formula & symmetry & functional & min. direct gap minus E$_{g}$ (optimally tuned hybrid DFT) [eV] \\
\hline
HgGaF4 & P-1 & an optimally tuned hybrid (PBE-based, with a spin-orbit correction) & 0.39 \\
trigonal CaZn$_{2}$N$_{2}$ & #164 & an optimally tuned hybrid (PBE-based, with a spin-orbit correction) & 0.00 \\